Ca2Cu4SeO3 (Cm) | r2SCAN meta-GGA | ρ: 5.457 g/cm³ | ⟨d_NN⟩: 2.160 angstrom | a-axis lattice constant: 14.66 angstrom | unit-cell parameter b: 3.246 angstrom | c-axis length: 6.257 angstrom | conventional unit-cell parameter β: 109.5 degrees
HfMoS2Te2 (P3m1, no. 156) | rVV10 | ρ: 6.751 g/cm³ | ⟨d_NN⟩: 2.627 angstrom | a-axis lattice constant: 3.561 angstrom | c-axis length: 13.30 angstrom | average of the 6 shortest interatomic distances from the Mo site: 2.642 angstrom